Computed values

The band of the wag of SiH2 bonded to C and Si (mixed with the rock of CH3 bonded to Si; Si-C stretch of CH3 bonded to Si; one mode per cell) at the reacting site after the step SiH3CH3(g) → SiH2CH3* + H* (at an adatom and the nearest rest atom (bare Si and bare Si)) on clean Si(111)-2×2 with adatoms (cell covering 1.5 square nanometres) was studied in PBEsol (remark: not checked against measurements; the product may have lower forms), where its infrared intensity (per cell, field normal to the surface) equals 7.0 km/mol.
Within PBEsol, the band of the O-H stretch of OH bonded to Si (2 modes per cell) at the reacting site before the step O-H* + Si(nPr)Cl3 → O-Si(nPr)Cl2* + HCl on SiO₂ (amorphous, surface OH: 4.1 nm⁻²) (cell covering 1.5 square nanometres) (remark: not checked against measurements; one small patch, and a learned potential made the glass; rough, from few k-points) is found to have an infrared intensity (per cell, summed over both in-plane directions) of 160 km/mol.
Within rev-vdW-DF2, the band of the bend of NH bonded to two Si (the highest in wavenumber of 4 such; one mode per cell) at the reacting site after the step N-H* + Si(nPr)Cl3 → N-Si(nPr)Cl2* + HCl on β-Si₃N₄(0001) with 6.0 NH₂/nm² and 6.0 NH/nm² (cell covering 1.5 square nanometres) (remark: not checked against measurements; the product may have lower forms) is found to have an infrared intensity (per cell, field normal to the surface) of 80 km/mol.